{"compound": "hydroxylated β-Ga₂O₃(010) at a terminal OH coverage of 5.8 nm⁻² and a bridging OH coverage of 5.8 nm⁻²", "system": "F atom (bonded to Mo; F-Mo 1.86 Å) of intact adsorbed MoF6, adsorbed at an areal density of 0.73/nm²", "method": "PBEsol ΔSCF on r²SCAN+rVV10 geometries", "remark": "its lab check passed, but had no case like this; at best metastable, as a reacted form is lower; a bond of the surface opens; less sure, as electrons probably drifted into a level that the hole pulls down", "F 1s binding energy (referenced to the vacuum level of the adsorbate-free surface, calibrated to one measured line) [eV]": 689.93}
{"compound": "Ge(110), with one H on each top Ge atom", "system": "etch step (*Ge)(*GeH)2Ge• + CH3F(g) → (*Ge)(*GeH)2GeF + CH3(g) (the dangling bond taking F from CH3F), 1.36 nm² cell", "method": "rev-vdW-DF2//r²SCAN+rVV10", "remark": "r2SCAN+rVV10 missed its lab check on barriers; semilocal DFT tends to lower or remove radicals' barriers", "Ea (from the adsorbed state) [eV]": 0.89, "ΔETS vs. isolated reactants [eV]": 0.72, "reverse barrier from the adsorbed products [eV]": 0.68, "overall reaction barrier, taken as the greatest climb from any state to a later one on the energy profile including desorption [eV]": 0.89}
{"compound": "breaking of the Si-O bond of SiF₂-O by H₃PO₄ under aqueous conditions in strained SiO₂ modeled as the cyclic cluster SiF₂O(SiH₂O)", "system": "associative pathway, 3 additional explicit waters, etchant concentration 1 mol/L", "method": "r²SCAN-D4/SMD//B3LYP-D4", "remark": "this method missed its lab check", "free energy of activation ΔG_act (25 °C, max. rise from reactants or any prior minimum) [kJ mol⁻¹]": 47.7, "log₁₀(k_TST/s⁻¹) per bond (25 °C, [etchant] = 1 M)": 4.4}
{"compound": "4H-SiC(0001), with one OH on each top Si atom", "system": "reaction O-H* + Ti(NMe2)4 → O-Ti(NMe2)3* + HNMe2 (first ligand exchange), 0.98 nm² cell", "method": "RPBE//r²SCAN+rVV10", "remark": "not checked against measurements; on the hexagonally stacked one of this polytype's two terraces", "energy of adsorption before reaction, with negative values for bound states [eV]": 0.68, "reaction energy after desorption of the gaseous product, relative to the separated reactants [eV]": 0.44, "E_rxn with the gaseous product still adsorbed, relative to the separated reactants [eV]": 1.83}